Computed values

Task: estimate the r2SCAN+rVV10 result for PtSSe (S/Pt/Se, bottom to top) atop monolayer PtS2, AbC BaC stacking (registry given bottom first, anions in caps, strained to a shared lattice constant a) (remark: not checked against measurements).
Answer: total energy minus that of the AbC AcB-stacked structure 1.55 meV per unit cell, d_int (distance between the layers' facing atomic planes) 2.876 Å, potential step ΔV (upper minus lower vacuum) 612.0 mV, in-plane rigid-layer mode frequency 18.7 cm^-1, rigid-layer breathing mode frequency 28.7 cm^-1 and bottom-to-top interlayer electron transfer Δn 4.06 ×10¹² cm⁻²

Task: estimate the r2SCAN+rVV10 result for the removal of one surface atom as Ru(g) on clean Ru(10-10) surface after uptake of 17.4 N atoms/nm² (0.92 nm² supercell) (remark: not checked against measurements; a rebuilt layer, which a real surface needn't reach; an upper bound; r2SCAN+rVV10's magnetism here may be an artefact).
Answer: ΔE_removal at the most favorable site found, with any ligands drawn from the surface 7.52 eV